Task: estimate the harmonic transition-state theory on rev-vdW-DF2 result for SiBrN(CH₃)₂* → SiN(CH₃)₂* + Br* on the Mo/Si-terminated (110) surface of tetragonal MoSi₂ (remark: this method missed its lab check on barriers; the saddle has no imaginary mode on a rigid slab).
Answer: log10(k1/s⁻¹), forward step, T = 200 °C 10.5, log10(k1/s⁻¹), forward step, T = 300 °C 11.1, log10(k1/s⁻¹), forward step, T = 400 °C 11.6 and log10(k_rev/s⁻¹) at 300 °C, per site at unit coverages 9.2

Q: What does HSE06 on r²SCAN+rVV10 geometries give for non-polar orthorhombic (Pbcn) Hf0.5Zr0.5O2 with Ta on 12.5% of the cation sites and N on 6.25% of the anion sites (stress-free, one quasi-random Hf14Zr14Ta4O60N4 cell) (remark: not checked against measurements)?
A: The shift of the highest occupied level from its position in the polar Pca2_1 phase, using anion alignment is -0.12 eV and the conduction-band offset relative to the polar Pca21 phase (anion-aligned) is 0.35 eV.

Q: What does hybrid DFT (HSE06) give for a substitutional Os impurity at the Zr site in baddeleyite (ZrO₂) (charge -3, spin 1/2, about C1 symmetry, nucleus: O with 1 Os at 2.01 Å and 3 Zr at 2.09 to 2.24 Å, 2.01 Å from the atom with the most spin) (remark: this charge is never the stable one)?
A: The ¹⁷O principal hyperfine coupling constant (smallest in magnitude) is 6.10 MHz, the oxygen-17 hyperfine interaction tensor eigenvalue with the middle absolute value is 8.77 MHz, the oxygen-17 hyperfine interaction tensor eigenvalue farthest from zero is -15.0 MHz and the core contribution to the ¹⁷O Fermi contact term is 4.99 MHz.

Q: What does transition-state theory with Eckart tunneling on PW6B95-D3(BJ)//ωB97X-D3(BJ) give for the gas-phase reaction Al(CH3CH(CH3)O)(CH3)2 + Si(OH)3(Si(OH)3) → Al(CH3CH(CH3)O)(Si(OH)3)(CH3) + Si(OH)3(CH3) (second reactant: a molecular model of an oxygen vacancy, which is an Si-Si bond; surface modeled: silica) (remark: not checked against measurements; the pair has a much lower bound form, so the molecule may stay on the site instead; another of the model's groups binds in the highest saddle, which may lie too low; a lower saddle may exist; overstated, as the saddle lies below the reactants)?
A: The log10 rate constant (cm3 molecule-1 s-1, 100 °C, high-P limit) is -18.9, the log10 rate constant (cm3 molecule-1 s-1, 200 °C, high-P limit) is -18.9, the log10 rate constant (cm3 molecule-1 s-1, 300 °C, high-P limit) is -18.9 and the log10 rate constant (cm3 molecule-1 s-1, 400 °C, high-P limit) is -18.8.

Q: What does r²SCAN ΔSCF give for the In–Na complex (In_Zn–Na_Zn) in ZnO (charge 0, atom: Na with 4 O at 2.15 to 2.21 Å, part of the defect) (remark: such values missed their lab check, which had only other elements)?
A: The Na 1s core-level binding energy shift relative to substitutional Na on the Zn site in charge state -1 is 0.44 eV, the Na 1s BE shift due to initial-state effects, relative to the Na-on-Zn defect at q = -1 is 0.45 eV and the final-state contribution to the Na 1s core-level shift relative to Na on the Zn site in charge state -1 is -0.01 eV.

Task: estimate the r²SCAN+rVV10 result for a surface Pd atom (bonded to H and 9 Pd, and to Cl of the adsorbate; 0.1 Å above the adsorbate-free surface's top heavy atom) beside reacted HCl (split into Cl (on Pd) and H (on Pd)) on adsorbate-free Pd(111) (adsorbed at a surface density of 0.95 × 10¹⁴ per cm²) (remark: other products may be lower).
Answer: bond length d(Pd-H) 1.83 Å, minimum Pd–Pd bond length 2.73 Å, maximum bond distance r_max(Pd–Pd) 2.89 Å and distance from surface Pd to the bonded Cl atom of the adsorbate 2.51 Å

Q: What does DFT (PBEsol) give for the band of the Co-C stretch of C bonded to Co, O and three Ru (one mode per cell) at the reacting site after the step CoCp(CO)2 → Co(C5H5)(CO)* + CO* on adsorbate-free Ru(0001) (A_cell = 1.0 nm²) (remark: such values missed their lab check in r2SCAN+rVV10; the product may have lower forms)?
A: The band position (harmonic approximation) is 567 cm^-1.

Q: What does LAK on r²SCAN geometries give for an O atom (bonded to 4 In at 2.12 to 2.38 Å) in amorphous InGaO_x (In/Ga = 2/1) (quenched sample no. 3, free of defects) (remark: such values missed their lab check; a learned potential made the glass)?
A: The nuclear quadrupole coupling constant C_Q of ¹⁷O is 1.90 MHz.